First-principles data

infinite-layer NiLaO<sub>2</sub>; DFT-PBEsol; c<sub>33</sub>: 255 GPa; c<sub>44</sub>: 51.1 GPa; c<sub>66</sub>: 82.1 GPa